DFT results

crystal & symmetry & functional & result & expt. \\
\hline
PbS & Pnma & r²SCAN+rVV10 shifted to the HSE06 gap & n∞ 3.35; high-frequency dielectric constant 11.2; n at 589 nm 4.24; long-wavelength birefringence 0.270; birefringence at a wavelength of 589 nm 0.621; direct absorption edge (α = 1 μm⁻¹) 1.83 eV & PbS (Fm-3m): refractive index = 4.01 (at 10000 nm); PbS (NaCl type, Fm-3m): electronic permittivity = 18.5 \\
C8H10Br2 & C2/c & r²SCAN+rVV10 shifted to the HSE06 gap & n∞ 1.78; high-frequency dielectric constant 3.18; n at 589 nm 1.82; long-wavelength birefringence 0.194; birefringence at a wavelength of 589 nm 0.220; νd 34 & - \\
Cs6AuBr2Cl3 & C2/m & r²SCAN+rVV10 shifted to the HSE06 gap & n∞ 1.70; high-frequency dielectric constant 2.89; n at 589 nm 1.75; long-wavelength birefringence 0.002; birefringence at a wavelength of 589 nm 0.005; νd 21 & - \\
PbFe2V2O8F2 & C2/m & r²SCAN+U shifted to the HSE06 gap & n∞ 2.10; high-frequency dielectric constant 4.43; n at 589 nm 2.19; long-wavelength birefringence 0.201; birefringence at a wavelength of 589 nm 0.231; νd 16 & - \\
KAcPtO3 & C2/m & r²SCAN shifted to the HSE06 gap & n∞ 2.14; high-frequency dielectric constant 4.58; n at 589 nm 2.22; long-wavelength birefringence 0.188; birefringence at a wavelength of 589 nm 0.239; direct absorption edge (α = 1 μm⁻¹) 3.48 eV & - \\
Cu(BF4)F & P4/n & r²SCAN shifted to the HSE06 gap & n∞ 1.44; high-frequency dielectric constant 2.08; n at 589 nm 1.45; long-wavelength birefringence 0.110; birefringence at a wavelength of 589 nm 0.121; νd 63 & - \\
Rb3TlS3 & C2/m & r²SCAN+rVV10 shifted to the HSE06 gap & n∞ 2.00; high-frequency dielectric constant 3.98; n at 589 nm 2.12; long-wavelength birefringence 0.128; birefringence at a wavelength of 589 nm 0.167; νd 9.1 & - \\
BaMgFeF7 & P21/c & r²SCAN+U shifted to the HSE06 gap & n∞ 1.53; high-frequency dielectric constant 2.33; n at 589 nm 1.54; long-wavelength birefringence 0.015; birefringence at a wavelength of 589 nm 0.017; νd 61 & - \\
Na3Mn2CrS6 & C2/m & r²SCAN shifted to the HSE06 gap & n∞ 2.94; high-frequency dielectric constant 8.63; n at 589 nm 3.12; long-wavelength birefringence 0.807; birefringence at a wavelength of 589 nm 1.279; direct absorption edge (α = 1 μm⁻¹) 1.08 eV & - \\
Al10Ge2O19 & Cmc21 & r²SCAN shifted to the HSE06 gap & n∞ 1.64; high-frequency dielectric constant 2.70; n at 589 nm 1.66; long-wavelength birefringence 0.014; birefringence at a wavelength of 589 nm 0.015; νd 63 & - \\
Ag3AsS3 (silver thioarsenite) & R3c & r²SCAN shifted to the HSE06 gap & n∞ 2.69; high-frequency dielectric constant 7.25; n at 589 nm 2.96; long-wavelength birefringence 0.186; birefringence at a wavelength of 589 nm 0.254; direct absorption edge (α = 1 μm⁻¹) 2.57 eV & refractive index = 2.98 (single crystal, at 633 nm, light polarisation listed as parallel, [001] acoustic wave), electronic permittivity = 6.3 (proustite, along c, 295 K), size of the birefringence = 0.3 (proustite, at 589 nm) \\
MoN2F5 & Immm & r²SCAN+U+rVV10 shifted to the HSE06 gap & n∞ 1.60; high-frequency dielectric constant 2.56; n at 589 nm 1.67; long-wavelength birefringence 0.219; birefringence at a wavelength of 589 nm 0.261; direct absorption edge (α = 1 μm⁻¹) 2.12 eV & - \\
NH4Au(SCN)2 & C2/c & r²SCAN+rVV10 shifted to the HSE06 gap & n∞ 2.03; high-frequency dielectric constant 4.12; n at 589 nm 2.12; long-wavelength birefringence 0.313; birefringence at a wavelength of 589 nm 0.396; νd 15 & - \\
Ag2Mn3Br8 & R-3m & r²SCAN+U+rVV10 shifted to the HSE06 gap & n∞ 1.99; high-frequency dielectric constant 3.95; n at 589 nm 2.04; long-wavelength birefringence 0.027; birefringence at a wavelength of 589 nm 0.031; νd 26 & - \\
TlBaVO4 & Pnma & r²SCAN shifted to the HSE06 gap & n∞ 2.07; high-frequency dielectric constant 4.28; n at 589 nm 2.13; long-wavelength birefringence 0.028; birefringence at a wavelength of 589 nm 0.033; νd 25 & - \\
Dy2O2Te (dysprosium oxytelluride) & I4/mmm & r²SCAN shifted to the HSE06 gap & n∞ 2.51; high-frequency dielectric constant 6.32; n at 589 nm 2.69; long-wavelength birefringence 0.249; birefringence at a wavelength of 589 nm 0.355; direct absorption edge (α = 1 μm⁻¹) 2.96 eV & - \\